Simulation summary

compound & system & theory & remark & result \\
\hline
amorphous GaZnO_x (Ga/Zn = 1/2) & Zn atom (bonded to 4 O at 1.90 to 2.09 Å), defect-free, quenched sample 3 & LAK on r2SCAN geometries & such values missed their lab check; a learned potential made the glass & zinc-67 quadrupolar coupling C_Q 18.5 MHz \\
amorphous InZnO_x (In/Zn = 1/3) & Zn atom (bonded to 4 O at 1.92 to 2.02 Å) (the lower in coupling of 2 such), defect-free, quenched sample 6 & r2SCAN with semicore states & such values missed their lab check; a learned potential made the glass & zinc-67 quadrupolar coupling C_Q 7.5 MHz \\
non-crystalline In–Ga–Zn oxide with [In]:[Ga]:[Zn] = 3:1:1 & Zn atom (bonded to 4 O; 3.46 Å from the defect) at an O vacancy holding one H (charge -1; as H on metal; the missing O was bonded to 2 In and 1 Ga; nearest metals In at 2.0 Å, Ga at 2.2 Å, In at 2.3 Å, In at 3.4 Å and Ga at 3.6 Å) & r²SCAN & such values missed their lab check; a learned potential made the glass; metals trap two of the electrons, and in HSE06 such forms are almost never as stable as charge +1 & zinc-67 quadrupolar coupling C_Q 38.9 MHz; η (EFG) 0.32 \\
amorphous InZnO_x (In/Zn = 1/1) & Zn atom (bonded to 4 O; 2.81 Å from the defect) at an O vacancy with one H 4.2 Å away (charge +1; as H on metal; the missing O was bonded to 3 In and 1 Zn; the metals nearest to the vacant site are In at 2.0 Å, In at 2.3 Å, In at 2.5 Å, Zn at 2.6 Å and Zn at 2.6 Å) & r²SCAN & such values missed their lab check; a learned potential made the glass & zinc-67 quadrupolar coupling C_Q -20.6 MHz; η (EFG) 0.59 \\